Calculated properties

wurtzite AlN [P63mc], Ga on Al's site next to Ti on Al's site, charge 0, spin 1/2, about C1 symmetry, nucleus: Al with 4 N at 1.88 to 1.90 Å, 3.03 Å from the atom with the most spin by HSE06 => ²⁷Al C_Q -1.51 MHz, η_Q 0.27, N↑ − N↓ in the atom's Voronoi cell 0.005 electrons, s-projected spin magnetization within the atom's PAW sphere 0.002 electrons, N_p↑ − N_p↓ in the atom's PAW sphere 0.001 electrons, atomic d spin population ρ_d (PAW sphere) 0.001 electrons